First-principles data

Compound, Symmetry, System, Method, Remark, Result, lab value
cubic zinc dioxide, -, -, TASK, -, calculated smallest direct gap 3.632 eV, -
Si5C, I-4m2, at 2.5 GPa, DFT (PBEsol), -, density of states within about 0.2 eV of the Fermi level 0.069 states/eV per atom, -
CdCuAgSiSe4, I-4, "uniaxial [110] strain of +3.6%, laterally clamped", DFT (r2SCAN), -, "energy relative to the unstrained cell 8.892 meV/atom; uniaxial stress, positive in tension 3.207 GPa", -
Ge3S2Se2Te2, P3m1, fixed Sn3S2Se2Te2 cell, rVV10, -, calculated band gap 0.0 eV, -
Zn2PdHf, F-43m, -, MACE-MPA-0 (machine-learned potential), -, shear modulus (Hill average) 28.72 GPa; Young's modulus (Hill average) 80.06 GPa; elastic constant C11 139.2 GPa; elastic constant C12 119.1 GPa; elastic constant C44 55.97 GPa; Poisson's ratio (Hill average) 0.394, -
MoTa3N2, P3m1, -, hybrid DFT (HSE06), -, density of states within about 0.2 eV of the Fermi level 0.400 states/eV per atom, -
Sn3Si5, I-42m, -, hybrid DFT (HSE06), -, bulk modulus 72 GPa, -
NbAg3Se3Te, R3m, -, DFT (r2SCAN), -, density 5.314 g/cm³; mean distance to the nearest neighbour 2.556 Å; lattice constant a 9.002 Å; lattice constant c 10.43 Å; mean distance from the Ag site to its 6 nearest neighbours 2.815 Å, -
Y2O2BrI, P4mm, -, rVV10, -, volume 22 Å³ per atom, -
AgPtNaGe2, I-4m2, -, SevenNet-0 (machine-learned potential), without LO-TO splitting, highest zone-center phonon frequency 202 cm⁻¹, -
Cu2Cs2Cl2IBr, Amm2, +4.5% [001] uniaxial strain, hybrid DFT (HSE06), without LO-TO splitting, highest zone-center phonon frequency 227 cm⁻¹, -
aluminum orthoniobate, I-4m2, under biaxial strain of -2% in the (001) plane, hybrid DFT (HSE06), -, calculated band gap 3.0 eV, -
Al2CaGe2O8, P-3, -, hybrid DFT (HSE06), -, mean electron effective mass 0.44 electron masses, -
1T-stannic sulfide, -, shear strain of +0.75% between the [1-100] and [0001] directions, TASK, -, calculated band gap 2.2 eV, "unstrained SnS2 (hexagonal, P-3m1): band gap 2.3 eV"
Zn2AsN3, Cmc2_1, -, DFT (r2SCAN), -, static dielectric constant 11, -
Sc2InYN4, R-3m, -, DFT (LDA), -, hole mass (harmonic mean over directions) 0.397 m_e, -
ZrHfCSi, Pmn2_1, -, DFT (PBEsol), -, bulk modulus 73 GPa, -
CrTa5, C2/m, -, DFT (r2SCAN), -, lowest optical phonon at the zone centre (negative if imaginary) 100.4 cm⁻¹, -
CoAuSn4, P4/mmm, -, DFT (PBEsol), -, formation energy -0.1 eV per atom, -
Zn3SSe2, I-4m2, -, G0W0+BSE, -, refractive index at 589 nm with excitons 2.734, -
InMg2AgO4, I-42m, -, DFT (PBEsol), -, mean electron effective mass 0.20 electron masses, -
Al2B2P3As, P3m1, -, PET-OMat-S (machine-learned potential), -, elastic constant C44 49.24 GPa; Poisson's ratio (Hill average) 0.259; Vickers hardness (empirical estimate) 8.360 GPa; longitudinal speed of sound in a polycrystal 7.465 km/s; transverse speed of sound in a polycrystal 4.259 km/s; elastic Debye temperature 552.9 K, -
ZnHfMg, P4/nmm, -, hybrid DFT (HSE06), -, density of states within about 0.2 eV of the Fermi level 0.460 states/eV per atom, -
SnLa2SrO6, R-3, -4.5% [11-20] uniaxial strain, MGGAC, -, calculated smallest direct gap 5.256 eV, -
Al4PN3, P-43m, -, LAK, -, volume 13 Å³ per atom, -
In2GaAl2P5, I-4m2, +0.75% shear strain between [110] and [001], r²SCAN+D3(BJ), -, calculated band gap 1.8 eV, -
HgPb3STe3, R3m, -, DFT (r2SCAN), -, mean electron effective mass 0.44 electron masses, -
strontium lutetium oxide, Fd-3m, -, hybrid DFT (HSE06), -, calculated band gap 4.9 eV, -
layered lithium niobite, -, under biaxial strain of -2% in the (10-10) plane, SOGGA, without LO-TO splitting, highest zone-center phonon frequency 726 cm⁻¹, -
SnCoO2, P6_3/mmc, fixed CrSnO2 cell, DFT (r2SCAN), -, lowest optical phonon at the zone centre (negative if imaginary) 44.10 cm⁻¹, -
In2TiLa5N2, I4/mmm, -, r²SCAN+SOC, -, volume 25 Å³ per atom, -
NbTi2InB, P4/mmm, -, PET-OMat-S (machine-learned potential), -, formation energy -0.3 eV per atom, -